First-principles data

compound  case  method  remark  ionization energy [eV]
MnBiSbTe$_4$  2D sheet, +1.2% biaxial strain in its plane  DFT-HSE06  -  5.13
gallium monoselenide  2D sheet  HSE06@PBE  -  6.28
zinc(II) chloride  2D sheet, -1% biaxial strain in its plane  r²SCAN+D3(BJ)  -  8.07
Hf$_4$N$_4$Cl$_3$Br  2D sheet  DFT-PBEsol  doubtful  6.17
HfZrS$_2$Se$_2$  2D sheet, +2% biaxial strain in its plane  HSE06@PBE  doubtful  6.51
Bi2Te3  sheet, +3% uniaxial strain along a shortest lattice vector, other dimensions held  HSE06@PBE  -  5.67
Cr$_2$I$_2$ClBr$_3$  2D sheet, +0.5% biaxial strain in its plane  DFT-r2SCAN  doubtful  6.77
SnCdSSe  2D sheet, -0.8% biaxial strain in its plane  DFT-PBEsol  -  4.19
thallium monoiodide  2D sheet, +3% biaxial strain in its plane  DFT-PBEsol  -  5.38
WMoS2Te2  sheet, +1% biaxial strain in its plane  DFT-r2SCAN  -  5.28
ZrSn$_3$S$_8$  2D sheet, -2.4% biaxial strain in its plane  DFT-PBEsol  -  6.38
HfPtS$_4$  2D sheet  WC  -  6.00
PtSSe  2D sheet  DFT-PBE  -  5.85
ReVS₄  isolated sheet, under an in-plane biaxial strain of +2%  BLYP  -  5.32
Sn$_3$S$_4$Se$_2$  2D sheet, +1% biaxial strain in its plane  HSE06@PBE  doubtful  6.69
P$_2$Te$_2$S  2D sheet  DFT-PBE  -  4.53
magnesium diiodide  2D sheet  DFT-PBE  -  6.28
AgBiCl$_4$  2D sheet  RPBE  -  6.65
copper difluoride  2D sheet  BLYP  -  7.63
indium(II) telluride  2D sheet, +1% biaxial strain in its plane  DFT-PBE  -  5.38
W$_3$MoTe$_8$  2D sheet  DFT-PBEsol  -  4.80
titanium(II) bromide  2D sheet, +2.4% uniaxial strain along a shortest lattice vector, other dimensions held  DFT-HSE06  -  4.88
ZnSnO$_2$  2D sheet  DFT-PBE  -  5.14
CdPSe$_3$  2D sheet, +4% biaxial strain in its plane  DFT-PBEsol  -  5.76
SnSSe  2D sheet  HSE06+SOC  doubtful  6.80
zinc gallium sulfide  2D sheet  DFT-r2SCAN  -  5.50
WMoS$_4$  2D sheet  PW91  -  5.89
BiSbSeTe$_2$  2D sheet  DFT-PBE  doubtful  5.23
In$_2$SeS  2D sheet  RPBE  doubtful  5.93
Al5Ga3Te4Se4  sheet, +1.6% biaxial strain in its plane  HSE06@PBE  doubtful  5.69
hafnium(IV) sulfide  2D sheet  DFT-HSE06  -  6.83
HfSnS2Se2  sheet, +0.5% uniaxial strain along a shortest lattice vector  HSEsol  doubtful  6.41